Simulation summary

zinc blende BP, substitutional Ge on the B site (GeB), charge state +1 by GGA-PBEsol (remark: from a small supercell, whose images affect the defect strongly) => shortest Ge–P distance around Ge (×4) 2.21 angstrom, radial force constant kr between Ge and each of its 4 nearest P neighbours 14.3 eV/Å²
amorphous InZnO_x (In/Zn = 2/1), O atom (bonded to 4 In at 2.07 to 2.30 Å), pristine, quenched model 1 by LAK on r²SCAN geometries (remark: such values missed their lab check; a learned potential made the glass) => ¹⁷O quadrupole coupling constant (C_Q) -1.53 MHz
surface obtained from the bare (111) face of bixbyite-structured In2O3 by exchanging 5.1 O per nm² for 2 Cl apiece, reaction O(surface) + Cl2(g) → 2 Cl(surface) + 1/2 O2(g), in-plane supercell area: 1.78 nm2 by r²SCAN+rVV10 (remark: not checked against measurements; a rebuilt layer, which a real surface needn't reach) => avg. reaction energy, zero to current coverage -1.39 eV
tetragonal (P42/nmc) HfO2, clamped to the polar phase's (111) plane at 0% biaxial strain, in its own lowest orientation by r²SCAN (remark: not checked against measurements) => smallest pseudocubic lattice constant 5.055 angstrom, intermediate pseudocubic lattice constant 5.056 angstrom, length of the longest pseudocubic cell edge 5.206 angstrom
amorphous phase of In-Ga-Zn-O with 5:1:3 cation stoichiometry, Zn atom (neighbours O at 1.95, 1.98, 2.00 and 2.01 Å; H at 1.79 Å; nearest metal Ga at 2.84 Å; 1.79 Å from the defect) at interstitial H (charge 0; as H on metal; nearest metals Zn at 1.8 Å, In at 2.0 Å, In at 2.7 Å, Zn at 2.9 Å and Zn at 3.6 Å) by r²SCAN (remark: a learned potential made the glass; the structure isn't a minimum in HSE06; this form is never the stable one in HSE06) => s-like net spin within the atom's PAW radius -0.012 electrons, p component of the local spin magnetization in the PAW sphere -0.007 electrons, atomic d spin population ρd within the PAW radius 0.081 electrons
dissociation of adsorbed CH2CHCHCCH2 into adsorbed CH2CCHCCH2 and H on Ni/Si-terminated NiSi(010) (b < a < c setting) by harmonic transition-state theory on r²SCAN+rVV10//rev-vdW-DF2 (remark: the same calculation in rev-vdW-DF2 missed its lab check on barriers; only an estimate, as no saddle converged) => 200 °C forward rate constant, log10(k/s⁻¹) 3.6, 300 °C forward rate constant, log10(k/s⁻¹) 5.2, 400 °C forward rate constant, log10(k/s⁻¹) 6.4, log10 of the backward rate constant in site⁻¹ s⁻¹ at 300 °C and unit coverages 4.1, log₁₀ of the surface reaction probability per collision from the gas phase at 300 °C 0.0
single Mo adatom on bare Ti-terminated TiN(111), without surface reaction by RPBE (remark: the same calculation in r2SCAN+rVV10 missed its lab check; the program warned about an electronic state; the slab's magnetism may be an artefact) => binding energy relative to the free atom (positive = bound) 3.92 eV
amorphous InGaZnO4 with a low mass density of 5.24 g cm⁻³, O atom (bonded to 1 Ga and 2 Zn at 1.82 to 1.88 Å), pristine, quenched model 1 by r²SCAN with semicore states (remark: such values missed their lab check; a learned potential made the glass) => ¹⁷O quadrupole coupling constant (C_Q) 4.75 MHz